First-principles data

Ba2TiPoO6 [R3] by HSE06 => net moment 0.00 μB per atom
CaMg5Ta2O2N6 [P1, no. 1] by r2SCAN => net moment 0.00 μB per atom
K3NaSn4O6 [R3, no. 146] by r2SCAN+rVV10 => net moment 0.00 μB per atom
Cu3Se4 [R-3m, no. 166] by optB86b-vdW => net moment 0.00 μB per atom
NbSbO5 [P-1, no. 2] by HSE06 => net moment 0.00 μB per atom
Ba6Gd2Mo3O18 [R-3] by r2SCAN (remark: the magnetic order is undecided) => net moment 0.48 μB per atom
In3O [R-3m] by r2SCAN => net moment 0.00 μB per atom
Cs2SnGeTe4 [P2_1/c, no. 14] by r2SCAN+rVV10 => net moment 0.00 μB per atom
CuGa3As2Te2 [P-4m2, no. 115] by r2SCAN+rVV10 => net moment 0.00 μB per atom
BeSiAsP [Pmm2, no. 25] by r2SCAN => net moment 0.00 μB per atom
BaTi2O5 [C2] by r2SCAN => net moment 0.00 μB per atom
LaOsGe3 [I4mm] by r2SCAN+rVV10 => net moment 0.00 μB per atom
Zr2Se3 [R-3c, no. 167] by r2SCAN => net moment 0.00 μB per atom
Ba2RhCd [P2_1/m, no. 11] by r2SCAN => net moment 0.00 μB per atom
CuNb2O6 [I222, no. 23] by r2SCAN+U => net moment 0.00 μB per atom
CuBe3Al2 [P6_3/mmc, no. 194] by r2SCAN => net moment 0.00 μB per atom
CdSb2O4 [P2_1/m, no. 11] by r2SCAN+rVV10 => net moment 0.00 μB per atom
SrO3 [Aea2] by r2SCAN => net moment 0.00 μB per atom
CdPtS3 [R-3, no. 148] by r2SCAN => net moment 0.00 μB per atom
ScMgPt2 [P4/mmm, no. 123] by r2SCAN+rVV10 => net moment 0.00 μB per atom
Ni2Cr2Ge2O9 [P-3c1] by HSE06 => net moment 0.00 μB per atom
ε-TiO by PBEsol => net moment 0.00 μB per atom
WSCl2 [Cmcm, no. 63] by r2SCAN+U+rVV10 => net moment 0.00 μB per atom
AlGeBO5 [Pnnm] by r2SCAN => net moment 0.00 μB per atom